First-principles data

## PrNi4B (P6/mmm), (10-10) surface, ending in Pr2Ni2 over NiB
r2SCAN results
work function φ: 3.5 eV

## Ca5Ag4Zn (P4/mmm), (001) slab, Ag-terminated, with Ca, Ag, Ca, Ag, Ca and Zn beneath
r2SCAN results
work function φ: 3.9 eV

## Sc3IrGa3Ge2 (P-62m), (11-20) surface, ending in 2 Ga over IrGe2
r2SCAN results
work function φ: 4.5 eV

## Ni2GeSi (P21/m), (100) slab, terminated by half a plane of Ni, with Si beneath
r2SCAN results
work function φ: 4.6 eV

## Li2AgSn (F-43m), (110) slab, Li2AgSn-terminated, with Li2AgSn beneath
r2SCAN results
work function φ: 4.1 eV

## PrOsPO (P4/nmm), (100) slab, PrOsPO-terminated, with PrOsPO beneath
r2SCAN results
work function φ: 3.9 eV

## Ti2Cu (I4/mmm), (101) slab, Cu-terminated, with Ti beneath
r2SCAN results
work function φ: 4.2 eV

## TiRuSi (Ima2), (011) slab, Si-terminated, with Ti2Ru2 beneath
r2SCAN results
work function φ: 4.3 eV

## NbPd6Au (P4/mmm), (101) slab, terminated by 2 Pd, with NbPd beneath
r2SCAN results
work function φ: 4.4 eV

## YSi (yttrium monosilicide) (Pnma), (001) slab, YSi-terminated, with YSi beneath
r2SCAN results
work function φ: 3.2 eV

## kesterite Cu2ZnSnSe4 (I-4), (001) surface, ending in half a plane of Se over CuSn
r2SCAN results
work function φ: 5.8 eV

## Y3Zn4Ga4 (Immm), (001) slab, Ga-terminated, with 2 Zn beneath
r2SCAN results
work function φ: 4.5 eV